Calculated properties

Compound & Symmetry & Functional & ΔH$_{mix}$ relative to CoAl (Pm$\bar{3}$m) and IrAl (Pm$\bar{3}$m) [meV/atom] \\
\hline
CoIr2Al3 & P-3m1 & PBEsol & 4.021 \\